Simulation summary

rev-vdW-DF2 gives the band of the O-H stretch of OH bonded to three Ti (one mode per cell) at the reacting site before the step O-H* + SiMe3(NMe2) → O-SiMe3* + HNMe2 on TiN(111) with one monolayer of O continuing the lattice at the next N sites, every third O carrying H (0.9 nm² per periodic cell) (remark: an idealized termination) a mean length of the stretching bonds of 0.974 Å. r²SCAN+rVV10 predicts that the band of the Al-F stretch of F bonded to two Al (mixed with the symmetric Al-F stretch of F bonded to two Al; motion of the slab's own bonds; 20 modes per cell) on fluorinated α-Al2O3(0001), with 15.3 bridging F per nm² (1.4 nm² cell) has a mean length of the stretching bonds of 1.759 Å, a Cartesian force constant between the bond's two atoms (along the bond) of 12.6 eV/Å² and a share of the named motion in the band of 71 %. GGA-PBEsol predicts that the band of the symmetric Mo-O stretch of O bonded to Mo and Ru (one mode per cell) at the reacting site before the step MoO2Cl* → MoO2* + Cl* (earlier: MoO2Cl2 dissociates at its bond to Cl) on bare Ru(0001) surface (1.0 nm² per periodic cell) has a mean length of the stretching bonds of 1.782 Å. r²SCAN+rVV10 predicts that the band of the Si-O stretch of O bonded to Mo and Si (mixed with the Mo-O stretch of O bonded to Mo and Si; one mode per cell) at the reacting site before the step O-MoOCl3* + H2S → O-MoOCl2(SH)* + HCl (earlier: MoOCl4 binds at O-H and loses Cl as HCl) on (101)-oriented alpha-cristobalite SiO2 with 4.9 Q3 Si-OH surface sites per nm² (1.6 nm² per periodic cell) has a mean length of the stretching bonds of 1.656 Å, a Cartesian force constant between the bond's two atoms (along the bond) of 16.0 eV/Å² and a share of the named motion in the band of 54 %. GGA-PBEsol gives the band of the Si-O stretch of O bonded to Mo and Si (mixed with the Mo-O stretch of O bonded to Mo and Si; one mode per cell) at the reacting site before the step O-H* + O-MoO2Cl* → (O)2MoO2* + HCl (earlier: MoO2Cl2 binds at O-H and loses Cl as HCl) on Si(100)-(2×1), with one OH and one H on each dimer, and every OH on the same side of the row (1.2 nm² cell) (remark: another conformer than in r2SCAN+rVV10) a mean length of the stretching bonds of 1.697 Å. r²SCAN+rVV10 gives the band of the free N-H stretch of hydrogen-bonded NH2 bonded to Si (the higher in wavenumber of 2 such; one mode per cell) at the reacting site before the step N-H* + N-Hf(NH2)3* → (N)2Hf(NH2)2* + NH3 (earlier: HfCl4 binds at N-H and loses Cl as HCl, then NH3 replaces the grafted group's Cl with NH2, releasing HCl (three times)) on (0001) face of beta-Si3N4 carrying 6.0 NH2 sites and 6.0 NH sites per nm² (1.5 nm² per periodic cell) a mean length of the stretching bonds of 1.011 Å and a Cartesian force constant between the bond's two atoms (along the bond) of 42.0 eV/Å². r²SCAN+rVV10 gives the band of the O-H stretch of OH bonded to Ga and In (one mode per cell) at the reacting site after the step O-H* + AlMe3 → O-AlMe2* + CH4 on amorphous InGaZnO4 with 6.9 OH per nm² (1.2 nm² cell) (remark: one small patch, and a learned potential made the glass; the product may have lower forms) a mean length of the stretching bonds of 0.962 Å and a Cartesian force constant between the bond's two atoms (along the bond) of 49.9 eV/Å². GGA-PBEsol predicts that the band of the antisymmetric Hf-O stretch of O bonded to two Hf and Mo (mixed with the antisymmetric Mo-O stretch of O bonded to two Hf and Mo; the higher in wavenumber of 2 such; one mode per cell) at the reacting site after the step O-H* + O-MoO2Cl* → (O)2MoO2* + HCl (earlier: MoO2Cl2 binds at O-H and loses Cl as HCl) on hydroxylated monoclinic HfO2(001), with 7.6 bridging OH per nm² (1.1 nm² cell) (remark: the product may have lower forms) has a mean length of the stretching bonds of 2.104 Å.